transition-state theory on rev-vdW-DF2//r²SCAN+rVV10 gives tricarbonyl(trimethylenemethane)ruthenium adsorbed on α-cristobalite SiO2(101) with 4.9 NH2 per nm² (1.63 nm² cell, gas at 10 Pa) (remark: not checked against measurements; the slab has a lower form; the surface is metastable, as it has a lower form) a log10(θ) at adsorption-desorption equilibrium for the intact molecule, 250 °C, reactions ignored of -9.3.

transition-state theory on r²SCAN+rVV10 gives HfCl4 adsorbed on a full inhibitor layer of pivalic acid (bound by tBuCOOH + OH* → C5H9O2* + H2O; 3.3 per nm²), less one molecule per cell, on amorphous HfO2 surface with an OH density of 6.7 nm⁻² (supercell area of 1.19 nm²) (remark: not checked against measurements; one patch of a glass that a learned potential made; with estimated vibrations) an activation energy for molecular desorption from the Arrhenius equation at 250 °C of 1.92 eV, a log10 of the frequency factor for molecular desorption in s⁻¹ at 250 °C of 18.2, a log10 of the rate coefficient for molecular desorption in s⁻¹ at 150 °C of -4.7, a log10 of the rate coefficient for molecular desorption in s⁻¹ at 250 °C of -0.3 and a log10 of the rate coefficient for molecular desorption in s⁻¹ at 350 °C of 2.7.

rev-vdW-DF2//r²SCAN+rVV10 gives the reaction Ir(MeCp)(chd) → Ir(MeCp)* + chd* (Ir(MeCp)(chd) = (1,3-cyclohexadiene)(methylcyclopentadienyl)iridium) on bare Ru(0001) (1.01 nm² cell) (remark: not checked against measurements) a ΔE_rxn (separated reactants → adsorbed products, surface annealed) of -3.75 eV.

optB88-vdW//r²SCAN+rVV10 predicts that ZrCl4 adsorbed on a full inhibitor layer of aniline (bound by aniline → C6H6N* + ½ H2; 4.5 per nm²) on pristine (100) surface of TiN (supercell area of 1.78 nm²) (remark: not checked against measurements) has an E_ads of the molecule (negative = bound) of -0.47 eV.

transition-state theory on rev-vdW-DF2//r²SCAN+rVV10 gives the reaction HfCl4 → HfCl3* + Cl* at a full inhibitor layer of isopropanol (bound by iPrOH → C3H7O* + ½ H2; 3.4 per nm²), less one molecule per cell, on clean Cu(111) surface (1.48 nm² supercell, gas pressure 10 Pa) (remark: not checked against measurements; a lower path may exist; with estimated vibrations) an Arrhenius activation energy of the surface reaction starting from the adsorbed state at 250 °C of 0.34 eV, a log10 of the forward rate constant from the adsorbed state (s⁻¹) at 250 °C of 9.8, a log10 of the reverse rate constant in s⁻¹ at 250 °C of 10.5 and a log10 of the site-normalised forward rate (s⁻¹) at 250 °C, reverse step neglected of 2.6.

r²SCAN+rVV10 predicts that the reaction Ru(tmm)(CO)3 → C7H5O3Ru* + H* (by C-H scission; Ru(tmm)(CO)3 = tricarbonyl(trimethylenemethane)ruthenium) at a full inhibitor layer of acetylacetone (enol) (bound by Hacac → C5H7O2* + ½ H2; 2.7 per nm²) on clean W(110) surface (supercell area of 1.48 nm²) (remark: not checked against measurements; an unconfirmed saddle; the top may be a constrained point on the way into the layer) has an ETS − EIS, with the adsorbed state as initial state (IS) of 2.56 eV.